DFT results

Within r²SCAN, Rh2 Sr2 Zn3 [No. 12] is found to have a bulk modulus of 64 GPa.

Within r²SCAN, Rh1 Si2 Y3 [No. 62] is found to have a volume of 22.6 Å³ per atom.